DFT results

According to r²SCAN, Cu4MnS4 [P-43m] has a density of 4.74 g/cm³, an energy above competing phases of 26 meV/atom, a cohesive energy of 3.84 eV/atom and a states at Fermi level of 0.39 per eV per atom.
At the r2SCAN+rVV10 level, InSnTe [R-3m] shows a density of 5.58 g/cm³, an energy above competing phases of 16 meV/atom and a cohesive energy of 3.15 eV/atom.
At the r²SCAN level, Ca5La [P-6m2] shows a density of 2.21 g/cm³, an energy above competing phases of 5 meV/atom, a cohesive energy of 2.39 eV/atom and a states at Fermi level of 0.46 per eV per atom.
According to r²SCAN, Sc6CoGe2 [P-62m] has a density of 4.38 g/cm³, a cohesive energy of 4.63 eV/atom and a states at Fermi level of 0.797 per eV per atom.
At the r²SCAN level, AgZnAl [P3m1] shows a density of 7.01 g/cm³, an energy above competing phases of 36 meV/atom, a cohesive energy of 2.64 eV/atom and a states at Fermi level of 0.29 per eV per atom.
At the r²SCAN level, Co3Al3Si4 [Im-3m] shows a density of 4.73 g/cm³, an energy above competing phases of 41 meV/atom, a cohesive energy of 4.71 eV/atom and a states at Fermi level of 0.27 per eV per atom.
According to r²SCAN, CuZn2GaTe4 [I-42m] has a density of 5.76 g/cm³, an energy above competing phases of 5 meV/atom and a cohesive energy of 2.80 eV/atom.
At the r²SCAN level, Co2MnSi [P4/mmm] shows a density of 7.61 g/cm³, an energy above competing phases of 77 meV/atom, a cohesive energy of 4.75 eV/atom and a states at Fermi level of 0.31 per eV per atom.
At the r²SCAN level, Mn2SiB2 [Cmmm] shows a density of 5.83 g/cm³, an energy above competing phases of 77 meV/atom, a cohesive energy of 5.00 eV/atom and a states at Fermi level of 0.17 per eV per atom.
According to r²SCAN, NbNi4As2 [P42/mnm] has a density of 8.93 g/cm³, an energy above competing phases of 24 meV/atom, a cohesive energy of 4.74 eV/atom and a states at Fermi level of 0.74 per eV per atom.
According to r²SCAN, Ti2Ni [Fd-3m] has a density of 5.78 g/cm³, an energy above competing phases of -10 meV/atom, a cohesive energy of 4.95 eV/atom and a states at Fermi level of 1.07 per eV per atom.
According to r²SCAN, V2RuB2 [P4/mbm] has a density of 7.49 g/cm³, an energy above competing phases of 60 meV/atom, a cohesive energy of 6.26 eV/atom and a states at Fermi level of 0.70 per eV per atom.